{"compound": "SrHOBr", "space_group": "P63mc", "system": "(11-20) surface plane, 8.3 Å film", "method": "r2SCAN+D3(BJ)", "electron affinity [eV]": 1.42}
{"compound": "Sr2SiO4", "space_group": "P21/m", "system": "(110) surface, 7.7 Å film", "method": "DFT (PBEsol)", "electron affinity [eV]": 1.12}
{"compound": "rhombohedral barium bismuthate", "system": "(10-10) surface plane, 7.1 Å film", "method": "vdW-DF3-opt2", "electron affinity [eV]": 4.23}
{"compound": "RbCuTe3", "space_group": "C2/c", "system": "(001) surface plane, 7.7 Å film", "method": "DFT (r2SCAN)", "electron affinity [eV]": 4.46}
{"compound": "ScTaCo2Bi2", "space_group": "Pmn21", "system": "(100) surface plane, 8.6 Å film", "method": "hybrid DFT (HSE06)", "electron affinity [eV]": 3.69}
{"compound": "RbKNaSb", "space_group": "P-3m1", "system": "(10-10) surface plane, 9.7 Å film", "method": "MS1", "electron affinity [eV]": 2.08}
{"compound": "InSe2", "system": "2D slab", "method": "hybrid DFT (HSE06)", "electron affinity [eV]": 4.76}
{"compound": "LaCO", "space_group": "C2/m", "system": "(010) surface, 5.9 Å film", "method": "DFT (PBEsol)", "electron affinity [eV]": 1.62}